Calculated properties

At the optB86b-vdW on r²SCAN geometries level, the point defect $\mathrm{Co_{Si}}$ in WSi$_{2}$ in I4/mmm (remark: not checked against measurements; may not be converged with the cell's size; the lone guest isn't fully relaxed) shows an E$_{sol}$(Co), μ_Co = E$_{bulk}$(Co), μ_Si = E$_{bulk}$(Si) of 1.82 eV.

According to optB86b-vdW on r²SCAN geometries, Co on Mo's site in Mo2N in I41/amd (remark: not checked against measurements; the host's order may not be its lowest; the perfect host can distort, which makes this less sure; may not be converged with the cell's size) has an E$_{sol}$(Co), μ_Co = E$_{bulk}$(Co), μ_Mo = E$_{bulk}$(Mo) of 0.58 eV.

At the RPBE on rescaled r²SCAN geometries level, the point defect $\mathrm{O_{i}}$ in Ir in Fm$\bar{3}$m (most favorable site, O 4-fold coordinated to Ir, μ_O referenced to H$_{2}$O consumed and H$_{2}$ formed) (remark: the same calculation in r2SCAN missed its lab check on heats of solution) shows an E$_{sol}$ (no ZPE) of 4.95 eV and a solution energy including r2SCAN zero-point energy of 4.79 eV.

According to PBEsol on r²SCAN geometries, the point defect $\mathrm{Pt_{Al}}$ in TiAl$_{3}$ in I4/mmm (most favorable crystallographically distinct site) (remark: not checked against measurements) has an E$_{sol}$(Pt), μ_Pt = E$_{bulk}$(Pt), μ_Al = E$_{bulk}$(Al) of -0.82 eV.

According to optB86b-vdW on r²SCAN geometries, the point defect $\mathrm{Cu_{N}}$ in Ti$_{2}$CN in I4$_{1}$/amd (atomically ordered alloy) (remark: not checked against measurements) has a heat of solution of copper (references: bulk Cu, N$_{2}$) of 5.78 eV.

At the optB86b-vdW on r²SCAN geometries level, interstitial Cu in VN in P-6m2 (remark: not checked against measurements) shows a solution energy of Cu relative to bulk Cu of 8.60 eV.

According to optB86b-vdW on r²SCAN geometries, the point defect $\mathrm{Ta_{Mo}}$ in MoSi$_{2}$ in I4/mmm (rich limits from the elemental reference phases or the onset of spontaneous vacancy formation, neglecting secondary compound phases) (remark: not checked against measurements; may not be converged with the cell's size) has a solution energy of Ta under Mo-rich conditions, relative to bulk Ta of 0.35 eV and a solution energy of Ta under Si-rich conditions, relative to bulk Ta of -1.03 eV.

At the DD-PBE0 on r²SCAN geometries level, an extra Ru atom in amorphous Y2Si2O7 (charge -1, Fermi level at mid-gap, mean over cells' lowest sites) (remark: not checked against measurements; a learned potential made the glass) shows a solution energy relative to a free Ru atom of -0.16 eV.

At the r2SCAN meta-GGA level, Cl trapped at a vacancy of N in TiN in Fm-3m (Cl next to 6 Ti and 12 N, including the vacancy's formation, Cl taken from Cl2 gas, removed N referred to the pure element) (remark: not checked against measurements) shows an E$_{sol}$ (no ZPE) of 4.47 eV and a ZPE-corrected solution energy of 4.52 eV.

According to optB86b-vdW on r²SCAN geometries, the point defect $\mathrm{Ag_{i}}$ in Ti in P6$_{3}$/mmc (remark: not checked against measurements; it pushes an atom of Ti off its site) has a solution energy of Ag relative to bulk Ag of 2.57 eV.

At the PBEsol on r²SCAN geometries level, an additional beryllium atom in the amorphous Ti$_{42}$C$_{17}$N$_{41}$ matrix (largest-void insertion with ionic relaxation, mean of the per-site values) (remark: not checked against measurements; a learned potential made the glass) shows a solution energy referenced to bulk Be of -0.77 eV.

According to r2SCAN meta-GGA, an additional rhodium atom in the amorphous W$_{2}$C matrix (largest-void insertion with ionic relaxation, mean of the per-site values) (remark: not checked against measurements; a learned potential made the glass; the glass settled further at some sites) has a solution energy referenced to bulk Rh of 0.39 eV.

At the r2SCAN meta-GGA level, an additional rhodium atom in the amorphous Ta$_{50}$Si$_{20}$N$_{30}$ matrix (largest-void insertion with ionic relaxation, mean of the per-site values) (remark: not checked against measurements; a learned potential made the glass; the glass settled further at some sites) shows a solution energy referenced to bulk Rh of -0.78 eV.

At the DD-PBE0 on r²SCAN geometries level, an interstitial Ga solute atom in hydrogenated amorphous silicon carbonitride SiCN:H (21% H) (charge state +2, E$_{F}$ at midgap, averaged over the lowest-energy site of each cell) (remark: not checked against measurements; the glass is a bond-switching model; the guest binds to a flaw of the glass in some cells; the glass settled further in some cells) shows a solution energy relative to a free Ga atom of -1.22 eV.

According to DD-PBE0 on r²SCAN geometries, an extra Pb atom in porous organosilicate glass (SiCOH) with two methyl groups to three Si (net charge 0, mean of per-cell minimum-energy sites) (remark: not checked against measurements; the glass is a bond-switching model) has a solution energy relative to a free Pb atom of -0.13 eV.

According to HSE06 on r²SCAN geometries, an additional nickel atom in the amorphous Al$_{2}$O$_{3}$ matrix (charge state +2, E$_{F}$ at midgap, averaged over the lowest-energy site of each cell) (remark: not checked against measurements; a learned potential made the glass; the glass settled further in some cells) has a solution energy relative to a free Ni atom of -2.94 eV.